ordered Cd$_{0.25}$Zn$_{0.75}$O [P$\bar{4}$m2] by r²SCAN → lowest ω$_{opt}$(Γ) (< 0 if imaginary) 64.29 1/cm
Cu3Au-type ZnPt$_{3}$, on the lattice of MnPt3 by MACE-MPA-0 (machine-learned potential) → lowest ω$_{opt}$(Γ) (< 0 if imaginary) 90.92 1/cm
SrTiNb$_{2}$O$_{8}$ [C2/m], on the lattice of SrGeNb2O8 by GGA-PBEsol → lowest ω$_{opt}$(Γ) (< 0 if imaginary) 36.23 1/cm
Ge$_{3}$S$_{2}$Se$_{4}$ [P$\bar{3}$m1] by DFT-LDA → lowest ω$_{opt}$(Γ) (< 0 if imaginary) 21.06 1/cm
HfThF$_{8}$ [I$\bar{4}$m2] by PET-MAD-S 1.6 (machine-learned potential) → lowest ω$_{opt}$(Γ) (< 0 if imaginary) 56.03 1/cm
YRu2SiP [I4mm] by HISS → lowest ω$_{opt}$(Γ) (< 0 if imaginary) 152.5 1/cm
MgCdSSe [P6$_{3}$mc] by PET-OMat-S (machine-learned potential) → lowest ω$_{opt}$(Γ) (< 0 if imaginary) 30.53 1/cm
arsenic triselenide [C2/m] by HSE06+D3(BJ) → lowest ω$_{opt}$(Γ) (< 0 if imaginary) 53.66 1/cm
Ta$_{5}$W [P$\bar{3}$m1], at 4 GPa by EAM (force field) → lowest ω$_{opt}$(Γ) (< 0 if imaginary) 94.95 1/cm
InGa3N3Sb [P3m1] by HSE → lowest ω$_{opt}$(Γ) (< 0 if imaginary) 36.25 1/cm
orthorhombic cesium lead bromide [Pnma], +0.8% uniaxial strain along [010] by r²SCAN → lowest ω$_{opt}$(Γ) (< 0 if imaginary) 19.15 1/cm, average electronic part of the relative permittivity 3.632, zero-frequency electronic refractive index (directional average) 1.906
MgCd2Se3 [P3m1] by r²SCAN → lowest ω$_{opt}$(Γ) (< 0 if imaginary) 22.95 1/cm, average κ$_{L}$ at 300 K 5.579 W/mK, κ$_{L}$ (⊥ c, 300 K) 6.331 W/mK, lattice thermal conductivity (κ$_{xx}$ + κ$_{yy}$ + κ$_{zz}$)/3 at 300 K with one isotope per element 5.754 W/mK
In$_{2}$Ga$_{2}$P$_{3}$Bi [Cmm2] by DFT-LDA → lowest ω$_{opt}$(Γ) (< 0 if imaginary) 45.71 1/cm
ScZrSi$_{2}$P$_{2}$ [P4mm], on the lattice of ScZrSi2As2 by GGA-PBEsol → lowest ω$_{opt}$(Γ) (< 0 if imaginary) 84.10 1/cm
AgCdI$_{3}$ [C2/m] by PBEsol+D3(BJ) → lowest ω$_{opt}$(Γ) (< 0 if imaginary) -29.17 1/cm
CdZn$_{3}$S$_{2}$Se$_{2}$ [P3m1] by PET-OMAD-S (machine-learned potential) → lowest ω$_{opt}$(Γ) (< 0 if imaginary) 36.54 1/cm, average κ$_{L}$ at 300 K 8.322 W/mK, κ$_{L}$ (⊥ c, 300 K) 9.231 W/mK, c-axis lattice thermal conductivity at 300 K 6.503 W/mK, lattice thermal conductivity (κ$_{xx}$ + κ$_{yy}$ + κ$_{zz}$)/3 at 300 K with one isotope per element 8.603 W/mK
CrB-type yttrium monosilicide, -1.5% biaxial strain in the (100) plane by GGA-PBEsol → lowest ω$_{opt}$(Γ) (< 0 if imaginary) 152.1 1/cm
Te$_{3}$SeO$_{8}$ [C2] by r²SCAN → lowest ω$_{opt}$(Γ) (< 0 if imaginary) 34.54 1/cm
RbCrF$_{6}$ [R$\bar{3}$], -2.4% biaxial strain in the (0001) plane by GGA-PBEsol → lowest ω$_{opt}$(Γ) (< 0 if imaginary) 58.64 1/cm
AgCu$_{2}$I$_{4}$ [P$\bar{4}$2m], +2.4% biaxial strain in the (001) plane, other dimensions held by GGA-PBEsol → lowest ω$_{opt}$(Γ) (< 0 if imaginary) 43.89 1/cm
La$_{2}$FeAlO$_{6}$ [I4/m], +3% biaxial strain in the (001) plane, other dimensions held by HSE (remark: not the ground state) → lowest ω$_{opt}$(Γ) (< 0 if imaginary) -107.2 1/cm
ordered Ta$_{0.2}$Nb$_{0.8}$N [Amm2] by MACE-MPA-0 (machine-learned potential) → lowest ω$_{opt}$(Γ) (< 0 if imaginary) 128.9 1/cm
Ti$_{2}$Ir [I4/mmm] by r²SCAN → lowest ω$_{opt}$(Γ) (< 0 if imaginary) 174.8 1/cm
Sr2HfO4 [Pbam], -1.5% biaxial strain in the (001) plane by GGA-PBEsol → lowest ω$_{opt}$(Γ) (< 0 if imaginary) 60.27 1/cm
InAl$_{5}$AsSb$_{5}$ [P3m1], +3% biaxial strain in the (11-20) plane by HISS → lowest ω$_{opt}$(Γ) (< 0 if imaginary) 34.66 1/cm
BiSbOS$_{2}$ [P4/nmm], +1.5% biaxial strain in the (001) plane by r2SCAN+D3(BJ) → lowest ω$_{opt}$(Γ) (< 0 if imaginary) -176.4 1/cm
FeCo2Ga [Fm-3m], +1.6% biaxial strain in the (001) plane by PET-OMat-S (machine-learned potential) → lowest ω$_{opt}$(Γ) (< 0 if imaginary) 198.0 1/cm
LaWN3 [P21/m] by GGA-PBEsol → lowest ω$_{opt}$(Γ) (< 0 if imaginary) 57.16 1/cm, average electronic part of the relative permittivity 7.386, zero-frequency electronic refractive index (directional average) 2.718
ordered Ge$_{0.6}$Si$_{0.4}$ [R$\bar{3}$m], +3% biaxial strain in the (0001) plane by Tersoff (force field) → lowest ω$_{opt}$(Γ) (< 0 if imaginary) 65.66 1/cm
TiNiIn$_{5}$ [P4/mmm] by GGA-PBEsol → lowest ω$_{opt}$(Γ) (< 0 if imaginary) 74.75 1/cm
Ni$_{2}$WCu [P4/mmm] by PET-OMAD-S (machine-learned potential) → lowest ω$_{opt}$(Γ) (< 0 if imaginary) 127.7 1/cm
chalcopyrite magnesium silicon arsenide, +1.8% shear strain between [001] and [100] by GGA-PBEsol → lowest ω$_{opt}$(Γ) (< 0 if imaginary) 71.30 1/cm